Simulation summary

When an unsupported (-111) nanosheet comprising 6 cationic layers of m-ZrO2 (P21/c) (no adsorbates, 1 Hf_Zr per 44 Å² supercell, dopants in the mid-film layers) is calculated with r²SCAN on r²SCAN+rVV10 geometries (remark: not checked against measurements), the solution energy (taking up monoclinic HfO2 and giving off monoclinic ZrO2) is 0.004 eV per Hf and the doping-induced change in vacuum-level offset (absolute value) is 0.03 eV.